At the rev-vdW-DF2 level, an ordered monolayer of the phosphonic acid C11H23O3P (R-PO(OH)2 → RPO3H* + H*, R = undec-10-enyl, H* on a surface anion) on bare anatase TiO2(101) (5.17 molecules per nm², 2 per cell) (remark: this kind of calculation missed its lab check; protons moved, so the layer isn't quite the equation's product) shows a monolayer height, measured from the uncoated surface's highest atom to the molecules' highest atom with H omitted of 15.5 Å.
According to HISS, interstitial In atom in the vicinity of the a-Al2O3/a-InGaZn4O7 interface (4.7 Å into the amorphous InGaZn4O7 from interface 2, bonded to 5 O at charge +3, Fermi level at the VBM of amorphous InGaZn4O7, against tetragonal In) (remark: one site in one model; includes a wider rearrangement of the stack; the defect moves or rebonds away from this site; a hybrid's energy for a metal is a doubtful reference; not checked against measurements) has a ΔEf, charge state +3 of -7.57 eV.
According to HSE06, Pd on Zr's site in monoclinic ZrO2 (P21/c) (net spin 1 μB at charge -3 and 0 μB at charge -4) (remark: it has rearranged away from the named sites; a lower electronic state was found; the carrier changes its orbital on the way; one vibration describes it poorly; the host also self-traps holes; such barriers missed their lab check, and real ones can be far lower) has a nonradiative hole capture barrier in the Marcus approximation, charge state -4 before capture of 1.11 eV.
According to r2SCAN, an In atom (bonded to 5 O and 1 H; to 6 O without the defect; 2.22 Å from the defect) at an O vacancy holding two H (charge +2; as one H on metal and a hydroxyl; the missing O was bonded to 2 In and 1 Ga; nearest metals Ga at 1.8 Å, In at 2.3 Å, In at 2.9 Å, In at 3.7 Å and Ga at 3.7 Å) in amorphous indium gallium oxide with an atomic In:Ga ratio of 1:1 (remark: such values missed their lab check, which had only other elements; a learned potential made the glass) has a ¹¹⁵In quadrupolar coupling constant C_Q of -297 MHz and an EFG asymmetry parameter η of 0.72.